DFT results

the study of doping limits (r2SCAN, against HSE06's band edges) gives Cs2Mg3SnP4 in Ibam a p-type dopability limit above the valence band edge of 0.31 eV and a CBM energy minus n-type Fermi-level pinning energy of 0.47 eV.